{"compound": "clean Ru(0001)", "system": "surface Ru atom (bonded to 9 Ru, and to Mo of the adsorbate; level with the adsorbate-free surface's top heavy atom) beside the adsorbed product of the step MoO2Cl2 → MoO2Cl* + Cl*, coverage 0.99 per nm²", "method": "PBEsol ΔSCF on r2SCAN+rVV10 geometries", "remark": "its lab check passed, but had no case like this; the product may have lower forms", "Ru 3d5/2 BE (vs. E_F, one-point calibration to experiment) [eV]": 279.73, "XPS chemical shift of Ru 3d5/2 from the substrate component [eV]": -0.26}